Calculated properties

formula  space group  case  method  remark  result
(010) CaMg<sub>5</sub>Sn<sub>6</sub> surface  C2/m  7.2 Å thick  r2SCAN  -  density of states within about 0.2 eV of the Fermi level 0.457 states/eV per atom
Sr4Sn4O11  Pm  -  r2SCAN  -  energy of formation -2.36 eV per atom
CsGaCl3  P-1  (010) surface, 6.6 Å film  PBEsol  -  ionization potential 5.86 eV
Sr4Fe4O11  Cmmm  N substituting for O (site 1 of 3), 1 in 22  r2SCAN  not the ground state  substitution energy 3.79 eV
PtMn  P4/mmm  Nb<sub>Mn</sub> center, 1-in-16 replacement  HSE06  doubtful: it includes the strain energy of another functional's geometry  substitution energy 0.54 eV
NiAlP  F-43m  -  r2SCAN  -  lattice constant a 5.431 Å; density 4.837 g/cm³; mean distance to the nearest neighbour 2.352 Å; shortest distance between two atoms 2.352 Å
Rb2CuAgHfTe4  C222  -  WC  -  calculated band gap 1.40 eV
Ni<sub>2</sub>InSn  Pmm2  neutral Ni<sub>Sn</sub> center (site 2 of 3), supercell size: 24 atoms, reference: pure elements  r2SCAN  -  defect formation energy 2.02 eV